rhombohedral Cl₆Li₂RbY [R3̄] by DD-RSH-CAM => calculated minimum direct energy gap 9.069 eV
CsAuBr2I [I4/mmm] by HSE06 hybrid DFT => calculated minimum direct energy gap 1.427 eV
rhombohedral arsenous chloride [R3̄] by DFT-LDA => calculated minimum direct energy gap 3.744 eV
tetragonal Hf₂O₈SiZr [P4̄2m] by HSE06 hybrid DFT => calculated minimum direct energy gap 5.699 eV, median energy of optical transitions 11.37 eV